Computed values

According to r2SCAN, Hf₃Ni₂Rh₂As₄ [Pm] has an incompressibility of 154 GPa.
According to r2SCAN, La4ZnAl [C2/m] has an incompressibility of 36 GPa.
At the r2SCAN+rVV10 level, Sr4SbAsO [I4mm] shows an incompressibility of 47 GPa.
At the r2SCAN level, CaMgGe [Pnma] shows an incompressibility of 51 GPa.
At the r2SCAN level, La₆Ru₂RhPt [R3] shows an incompressibility of 51 GPa.
According to r2SCAN, V₄Ga₃ [I4/mmm] has an incompressibility of 113 GPa.
According to r2SCAN, Mg₁₃Mn [C2/m] has an incompressibility of 40 GPa.
At the r2SCAN level, TiW₆Cr [P4/mmm] shows an incompressibility of 283 GPa.